Simulation summary

clean m-ZrO2(-111), C atom (in C2H5; bonded to 3 H and C) of the adsorbed product of the step ZnEt* → Zn* + Et* (earlier: ZnEt2 dissociates at its bond to Et), coverage 0.75 per nm²; r²SCAN ΔSCF on r²SCAN+rVV10 geometries (remark: its lab check passed, but had no case like this; the product may have lower forms); C 1s core-level binding energy (CLBE, from the surface's pre-adsorption vacuum level, aligned to one measured peak): 289.36 eV
amorphous indium-zinc oxide (1:3 In:Zn), O atom (bonded to 4 Zn; 3.56 Å from the defect) at interstitial H (charge +1; as a hydroxyl; nearest metals Zn at 2.3 Å, Zn at 2.4 Å, Zn at 2.5 Å, Zn at 2.8 Å and In at 3.3 Å); r²SCAN (remark: such values missed their lab check; a learned potential made the glass; includes a lasting rearrangement of the glass); electric quadrupole coupling constant C_Q of the O-17 nucleus: 1.69 MHz; asymmetry parameter of the nuclear quadrupole interaction: 0.52
the gas-phase dissociative electron attachment e⁻ + ScCl3(AsH3) → ScCl2(AsH3)⁻ (as loosely held pieces) + Cl; CCSD(T)//ωB97X-D3(BJ) (remark: not checked against measurements; spin-contaminated); thermodynamic energy threshold E_thr at 0 K: 4.41 eV
MgO(100) (clean surface), surface O atom (bonded to 5 Mg, and to Ti of the adsorbate; 0.2 Å above the adsorbate-free surface's top heavy atom) beside the adsorbed product of the step TiCl4 → TiCl3* + Cl*, coverage 0.71 per nm²; r²SCAN+rVV10 (remark: the product may have lower forms); shortest O–Mg bond length: 2.13 angstrom; largest bonded O–Mg distance: 2.46 angstrom; O(surface)-Ti(adsorbate) bond distance: 1.92 angstrom
Ge, (Sb_Ge + P_Ge) complex, net spin 0 μB at charge +2 and 1 μB at charge +1; HISS (remark: one charge is never the lowest (negative U); the pair isn't bound at some charges; such values missed their lab check); relaxation energy in charge state +2, from the equilibrium geometry of charge state +1: 0.34 eV; Huang–Rhys factor in charge state +2, starting from the geometry of charge state +1: 16; ħΩ (charge +2, +2/+1 configuration coordinate): 22 meV; ħΩ (charge +1, +2/+1 configuration coordinate): 17 meV; luminescence band width at 0 K for capture of a hole by the defect with charge +1: 0.20 eV
AlSb [F-43m], C on Sb's site at the intrinsic stacking fault on (111), charge -1, relative to its site in the bulk on the polar fault's lower-energy side; PBEsol on rescaled r²SCAN geometries (VASP) (remark: not checked against measurements; uncertain by about 0.005 eV from the potential step across the fault); segregation energy E_seg (negative if favourable) in locally hexagonal stacking, 0.5 Å from the fault centre on the anion-face side: 0.034 eV; site energy ΔE in a hexagonal (h) stacking environment, 3.1 Å from the centre of the planar defect towards the cation-terminated face: 0.027 eV; site energy E_site in cubic (ABC) stacking at a distance of 4.0 Å from the central plane of the fault in the anion-face direction: 0.012 eV
amorphous Ta50C25N25 with one Ta atom replaced by Hf, mean over sites; PBEsol on r²SCAN geometries (remark: not checked against measurements; a learned potential made the glass); E_sub (vs. bulk Hf and bulk Ta): -0.51 eV
wurtzite AlN [P63mc], C on N's site next to Ca on Al's site, in its lowest form at each charge; r²SCAN (remark: the pair may not be bound; not checked against measurements); double acceptor level (-2/-1) above E_v: 2.80 eV; dε(-1/-2)/dP, referenced to the VBM: 7 meV/GPa; d[E_C − ε(-1/-2)]/dP: 35 meV/GPa